1. LiOsO3 in R-3c: r2SCAN electrons per atom (filled shells, Os 5d) 5.3, band centre from the valence band top (filled shells, Os 5d) -4.57 eV, electrons per atom (filled shells, O 2p) 5.0, band centre from the valence band top (filled shells, O 2p) -4.48 eV
2. Y3IrPt2In3 in P-62m: r2SCAN bulk modulus 112 GPa
3. RbSr(BH4)3 in Pna21: r2SCAN shifted to the HSE06 gap refractive index at long wavelengths 1.58, electronic permittivity 2.49, refractive index at 589 nm 1.59, birefringence at long wavelengths 0.002, birefringence at 589 nm 0.002, Abbe number 48
4. C7H8KNO3 in P21/c: HSE06 computed band gap 4.19 eV
5. Y2Ni4CuGe3 in P-4m2: r2SCAN interband ε2 (0.5 eV) 82, interband ε2 (0.75 eV) 38, interband ε2 (1 eV) 27, interband ε2 (1.25 eV) 21, interband ε2 (1.5 eV) 19, interband ε2 (2 eV) 16
6. Sr2MgRh2 in P4/mbm: r2SCAN wavelength (dip in reflectance) 510 nm, reflectance (dip in reflectance) 48 %
7. YPd2Au in P4/mmm: r2SCAN interband ε2 (3 eV) 18, interband ε2 (5 eV) 8.5
8. NaRhSi2O6 in C2/c: r2SCAN shifted to the HSE06 gap refractive index at 589 nm (at 10° from c) 1.88, refractive index at 589 nm (along b) 1.89, refractive index at 589 nm (nearly perpendicular to the bc plane) 1.89
9. ScVB4 in P6/mmm: r2SCAN nearest neighbours (B–B) 1.75 Å, nearest neighbours (V–B) 2.32 Å, nearest neighbours (Sc–B) 2.50 Å
10. quadruple perovskite GdCu3Fe4O12: r2SCAN+U electrons per atom (filled shells, Gd 5d) 1.1, band centre from the valence band top (filled shells, Gd 5d) -3.19 eV, electrons per atom (filled shells, Gd 4f) 7.1, band centre from the valence band top (filled shells, Gd 4f) -3.26 eV, electrons per atom (filled shells, Cu 3d) 9.1, band centre from the valence band top (filled shells, Cu 3d) -3.93 eV
11. Sr2Au15Sb2 in R-3m: r2SCAN states at Fermi level with spin-orbit coupling 0.31 per eV per atom
12. MnIrGa in Pnma: r2SCAN sizes of spin moments (with spin-orbit coupling, Mn) 3.72 μB